DFT results

thermal atomic layer deposition of iridium on the Ir(111) surface with [Ir(C2H4)2(acac)] followed by O2 and then CH3OH, doses: 10 Pa for 2 s then 100 Pa for 10 s then 100 Pa for 10 s, with 5 s purges, acac: acetylacetonate by a mean-field microkinetic model on optB88-vdW//rev-vdW-DF2 (worse than guessing on published processes) (remark: this model missed its lab check; depends on steps whose barriers are unknown; the model has no sink for the precursor's carbon, so any that stays limits growth; self-limited growth) => net Ir atom uptake per ALD cycle at 300 °C 0.56 atoms/nm²
IrSi thermal ALD (Ir(CH2CHCH2)(CO)3 → SiHCl3 → H2 pulse sequence) on IrSi(011) (Si-terminated, b < a < c), doses: 10 Pa for 2 s then 100 Pa for 10 s then 100 Pa for 10 s, with 5 s purges by a mean-field microkinetic model on optB88-vdW//rev-vdW-DF2 (worse than guessing on published processes) (remark: this model missed its lab check; growth from the precursor alone may be false; the model has no sink for the precursor's carbon, so any that stays limits growth; no growth of IrSi, with solid C favoured; that may be false, as this functional puts deposition too far uphill) => net Ir atom uptake per ALD cycle at 100 °C 0.00 atoms/nm², net Si atom uptake per ALD cycle at 100 °C 0.00 atoms/nm²